First-principles data

Pd$_2$B(110) (Pnnm)/SrIn$_2$P$_2$(0001) (P6$_3$/mmc) stack / r2SCAN+rVV10 with HSE06 band edges (remark: this method failed a lab check: a barrier's change between two metals on one substrate) / φ$_{Bn}$: 0.67 eV / φ$_{Bp}$: 0.33 eV
Ti$_5$Si$_3$(10$\bar{1}$0) (P6$_3$/mcm)/Zr$_3$GeO$_8$(001) (I$\bar{4}$2m) stack / r2SCAN+rVV10 with HSE06 band edges (remark: this method failed a lab check: a barrier's change between two metals on one substrate) / φ$_{Bn}$: 1.20 eV / φ$_{Bp}$: 4.51 eV
Cmcm LaRh(111) on R-3m CuGaO2(01-12) / r2SCAN+rVV10 with HSE06 band edges (remark: this method failed a lab check: a barrier's change between two metals on one substrate) / φ$_{Bn}$: 0.64 eV / φ$_{Bp}$: 1.80 eV
Pt$_3$In in contact with AlN(000$\bar{1}$) / r2SCAN with HSE06 band edges (remark: this method failed its lab check) / φ$_{Bn}$: 3.74 eV / φ$_{Bp}$: 1.87 eV
α-FeSi$_2$ in contact with Si(111), with segregated Ga / r2SCAN with HSE06 band edges (remark: this method failed its lab check) / φ$_{Bn}$: 0.71 eV / φ$_{Bp}$: 0.41 eV
Cu(100) (Fm$\bar{3}$m)/CaMg$_2$N$_2$(0001) (P$\bar{3}$m1) stack / r2SCAN+rVV10 with HSE06 band edges (remark: this method failed a lab check: a barrier's change between two metals on one substrate) / φ$_{Bn}$: 2.12 eV / φ$_{Bp}$: 1.18 eV
silicon substituting for gallium at the Pt(110)/β-Ga$_2$O$_3$(100) interface, impurity sheet density 1.89×10¹⁴ cm⁻² / r2SCAN (remark: a lone dopant may differ; an idealized interface; this method failed its lab check on Si and Ge) / Schottky barrier height for electrons: 0.13 eV / Schottky barrier height to p-type material, φ$_{Bp}$: 2.89 eV
WIr$_3$ in contact with BAs(001) / r2SCAN with HSE06 band edges (remark: this method failed its lab check) / φ$_{Bn}$: 1.29 eV / φ$_{Bp}$: 0.47 eV
HfGa$_2$ in contact with ZnO(0001) / r2SCAN with HSE06 band edges (remark: this method failed its lab check) / φ$_{Bn}$: -1.27 eV / φ$_{Bp}$: 3.77 eV
Pt(001)–YPO$_4$(100) interface / r2SCAN+rVV10 with HSE06 band edges / φ$_{Bn}$: 4.56 eV
V$_3$Rh in contact with AlGaAs$_2$(110) / r2SCAN with HSE06 band edges (remark: this method failed its lab check) / φ$_{Bn}$: 0.82 eV / φ$_{Bp}$: 0.92 eV
Au(111) (Fm$\bar{3}$m)/CaF$_2$(111) (Fm$\bar{3}$m) stack / r2SCAN+rVV10 with HSE06 band edges (remark: this method failed a lab check: a barrier's change between two metals on one substrate) / φ$_{Bn}$: 4.57 eV / φ$_{Bp}$: 4.92 eV
LaB$_6$ in contact with In$_2$AsP(001) / r2SCAN with HSE06 band edges (remark: this method failed its lab check) / φ$_{Bn}$: -0.26 eV / φ$_{Bp}$: 1.01 eV
ScB$_2$(0001) (P6/mmm)/RuAs$_2$(001) (Pnnm) stack / r2SCAN+rVV10 with HSE06 band edges (remark: this method failed a lab check: a barrier's change between two metals on one substrate) / φ$_{Bn}$: 0.45 eV / φ$_{Bp}$: 0.55 eV
P-6m2 WC(10-10) on F-43m AgI(100) / r2SCAN+rVV10 with HSE06 band edges (remark: this method failed a lab check: a barrier's change between two metals on one substrate) / φ$_{Bn}$: 1.35 eV / φ$_{Bp}$: 0.93 eV
Ra(111) (Im$\bar{3}$m)/Ag$_3$PS$_4$(010) (Pmn2$_1$) stack / r2SCAN+rVV10 with HSE06 band edges (remark: this method failed a lab check: a barrier's change between two metals on one substrate) / φ$_{Bn}$: 0.44 eV / φ$_{Bp}$: 1.85 eV
Gd$_3$Si$_5$ in contact with Si(111), with segregated S / r2SCAN with HSE06 band edges (remark: this method failed its lab check; 4f levels left out) / φ$_{Bn}$: 0.31 eV / φ$_{Bp}$: 0.81 eV
HfSi$_2$ in contact with diamond(110) / r2SCAN with HSE06 band edges (remark: this method failed its lab check) / φ$_{Bn}$: 4.50 eV / φ$_{Bp}$: 0.80 eV
TiPt$_8$ in contact with CdSe(000$\bar{1}$) / r2SCAN with HSE06 band edges (remark: this method failed its lab check) / φ$_{Bn}$: -0.05 eV / φ$_{Bp}$: 1.47 eV
Pm-3n Nb3Pt(110) on Ia-3 Y2O3(110) / r2SCAN+rVV10 with HSE06 band edges (remark: this method failed a lab check: a barrier's change between two metals on one substrate) / φ$_{Bn}$: 0.95 eV / φ$_{Bp}$: 4.72 eV
Y$_5$Ge$_3$(10$\bar{1}$0) (P6$_3$/mcm)/BaBiO$_3$(010) (C2/m) stack / r2SCAN+rVV10 with HSE06 band edges (remark: this method failed a lab check: a barrier's change between two metals on one substrate) / φ$_{Bn}$: -0.54 eV / φ$_{Bp}$: 1.13 eV
RuAl(110)–tetragonal zirconia-type ZrO$_2$(001) interface / r2SCAN+rVV10 with HSE06 band edges / φ$_{Bn}$: 1.40 eV
Rh(111)–ThO$_2$(110) interface / r2SCAN+rVV10 with HSE06 band edges / φ$_{Bn}$: 3.57 eV
Zr(0001) (P6$_3$/mmc)/PbTiO$_3$(100) (P4mm) stack / r2SCAN+rVV10 with HSE06 band edges (remark: this method failed a lab check: a barrier's change between two metals on one substrate) / φ$_{Bn}$: 0.19 eV / φ$_{Bp}$: 2.67 eV